La4Bi3Te (P2/c) / PET-OMAD-S (machine-learned potential) (remark: doubtful: it relaxed to a cell whose proportions differ from the given one's by over 8%) / K0 46 GPa
AgRhFe (P4/nmm, tetragonal) / r2SCAN (remark: not the ground state) / theoretical bandgap 0.00 eV
ordered GaTe0.25Se0.75 (R3m, rhombohedral) / B1WC (remark: doubtful: it includes the strain energy of another functional's geometry) / energy relative to the ordered Pm structure -4.776 meV atom⁻¹
CdBeSi2As4 (I-4, tetragonal) / MACE-MPA-0 (machine-learned potential) / volume per atom 22.2 Å³ per atom
Sn4Co (P4/nbm, tetragonal), +1% isotropic strain within the (001) plane / PBEsol / lattice strain perpendicular to the (001) planes -0.405 %
WSSe (Pm, monoclinic), ε_[001] = +2.25%, uniaxial / GFN1-xTB (tight binding) (remark: doubtful: it relaxed to a cell whose proportions differ from the given one's by over 8%) / volume per atom 18.2 Å³ per atom
Hg2ZnCd3O6 (C2/c, monoclinic) / r2SCAN / volume per atom 14.6 Å³ per atom
Al3Cu4 (C2/m, monoclinic) / AM05 (remark: doubtful: it includes the strain energy of another functional's geometry) / enthalpy of formation -0.15 eV per atom
Cu3Ni2Co2 (Imm2, orthorhombic), at a pressure of 4 GPa / vdW-DF2 / net magnetic moment μ 0.55 μ_B/atom
TaP (I41md), -0.8% uniaxial strain along [110] / LAK / strain energy Es 1.336 meV atom⁻¹ / stress along the uniaxial loading direction (positive for tension) -3.375 GPa
Y2Ni3MnGe4 (P-4m2), -1.6% biaxial strain in the (001) plane / PBEsol / theoretical bandgap 0.00 eV
CuPt5Co4 (P4/mmm, tetragonal), +3% isotropic strain within the (001) plane / r2SCAN / volume per atom 13.7 Å³ per atom